Simulation summary

| compound | case | functional | remark | ²H QCC (C_Q) [MHz] | quadrupolar asymmetry |
|---|---|---|---|---|---|
| amorphous mixed oxide of indium, gallium and zinc in the atomic proportions 1:4:1 | H atom (of a hydroxyl; nearest O at 0.961 and 2.34 Å; its O has Zn at 1.96 Å (which has 4 O), Ga at 2.12 Å (5 O), In at 2.52 Å (6 O)) at interstitial H (charge -1; as a hydroxyl; nearest metals Ga at 2.4 Å, Zn at 2.4 Å, Ga at 2.5 Å, Ga at 2.5 Å and In at 2.8 Å) | HSE06 on r2SCAN geometries | such values missed their lab check, which had only other elements; a learned potential made the glass; metals trap two of the electrons, and in HSE06 such forms are almost never as stable as charge +1 | 0.317 | 0.07 |